Simulation summary

We ran hybrid DFT (HSE06) on the Hf–Mg complex (Hf<sub>Zr</sub>–Mg<sub>Zr</sub>) in monoclinic zirconia (charge -1, spin 1/2, about C1 symmetry, nucleus: Hf with 7 O at 2.05 to 2.23 Å, part of the defect, 2.23 Å from the atom with the most spin) (remark: this charge is never the stable one; the isotropic part lacks core polarization) and found that its ¹⁷⁷Hf principal hyperfine coupling constant (smallest in magnitude) is -15.4 MHz, its intermediate-magnitude principal value of the ¹⁷⁷Hf hyperfine tensor is -16.1 MHz and its ¹⁷⁷Hf A-tensor eigenvalue of largest magnitude is -17.9 MHz.

When the Sc–Ta complex (Sc<sub>Hf</sub>–Ta<sub>Hf</sub>) in o-hafnium oxide (space group Pca2<sub>1</sub>, no. 29) (charge +1, spin 1/2, about C1 symmetry, nucleus: Hf with 7 O at 2.01 to 2.24 Å, 2.24 Å from the atom with the most spin) is calculated with hybrid DFT (HSE06) (remark: the electron may be partly the host's own; the isotropic part lacks core polarization), the ¹⁷⁷Hf principal hyperfine coupling constant (smallest in magnitude) is -14.1 MHz, the intermediate-magnitude principal value of the ¹⁷⁷Hf hyperfine tensor is -15.2 MHz and the ¹⁷⁷Hf A-tensor eigenvalue of largest magnitude is -16.8 MHz.

We ran hybrid DFT (HSE06) on the Al–N complex (Al<sub>Zr</sub>–N<sub>O</sub>) in ordered Hf<sub>0.5</sub>Zr<sub>0.5</sub>O<sub>2</sub> (space group Pc, no. 7) (polar orthorhombic phase, Hf and Zr in alternate (001) planes, charge +1, spin 1/2, on the O site with 1 Hf and 2 Zr at a mean 2.11 Å, about C1 symmetry, nucleus: Hf with 6 O at 2.03 to 2.20 Å and 1 N at 2.34 Å, 2.34 Å from the atom with the most spin) (remark: the isotropic part lacks core polarization) and found that its ¹⁷⁷Hf principal hyperfine coupling constant (smallest in magnitude) is -15.1 MHz, its intermediate-magnitude principal value of the ¹⁷⁷Hf hyperfine tensor is -15.2 MHz and its ¹⁷⁷Hf A-tensor eigenvalue of largest magnitude is -17.1 MHz.

When the La–H complex (La<sub>Hf</sub>–H<sub>i</sub>) in hafnon (hafnium silicate) (charge +1, spin 1/2, about C1 symmetry, nucleus: Hf with 8 O at 2.03 to 2.30 Å, 2.08 Å from the atom with the most spin) is calculated with hybrid DFT (HSE06) (remark: the defect's images may have set the spin's place; the isotropic part lacks core polarization), the ¹⁷⁷Hf principal hyperfine coupling constant (smallest in magnitude) is -16.6 MHz, the intermediate-magnitude principal value of the ¹⁷⁷Hf hyperfine tensor is -17.7 MHz and the ¹⁷⁷Hf A-tensor eigenvalue of largest magnitude is -18.9 MHz.

When the Hf–S complex (Hf<sub>Al</sub>–S<sub>N</sub>) in aluminum nitride (AlN) (charge +1, spin 1/2, about Cs symmetry, nucleus: Hf with 4 N at 2.03 to 2.40 Å and 1 S at 2.41 Å, part of the defect and with the most spin) is calculated with hybrid DFT (HSE06) (remark: hardly checked against measurements for such a metal; the orbital term is left out, and may be large; the isotropic part lacks core polarization), the ¹⁷⁷Hf principal hyperfine coupling constant (smallest in magnitude) is -32.6 MHz, the intermediate-magnitude principal value of the ¹⁷⁷Hf hyperfine tensor is -36.6 MHz and the ¹⁷⁷Hf A-tensor eigenvalue of largest magnitude is -69.8 MHz.